DFT results

RhBiAs [P21/c]; r²SCAN; ΔHf: -0.4 eV atom⁻¹
Cu4TeSe5 [Pmmn, no. 59]; r²SCAN; ΔHf: -0.1 eV atom⁻¹